First-principles data

| crystal | case | theory | remark | ΔBE(Ni 2p3/2) vs. the substrate peak [eV] | initial-state Ni 2p3/2 chemical shift referenced to the substrate signal [eV] | Ni 2p3/2 final-state shift vs. the substrate line [eV] |
|---|---|---|---|---|---|---|
| bare NiSi (010) substrate (Pnma axes, b < a, c) | surface Ni atom (bonded to H and 5 Si, and to Si of the adsorbate; 0.2 Å above the adsorbate-free surface's top heavy atom) beside reacted SiH4 (split into SiH3 (on Ni and Si) and H (on Si)), surface coverage 0.89 nm⁻² | r2SCAN ΔSCF on r2SCAN+rVV10 geometries | its lab check passed, but had no case like this; the thin slab distorts; the surface is metastable, as it has a lower form; other products may be lower | -0.56 | -0.35 | -0.21 |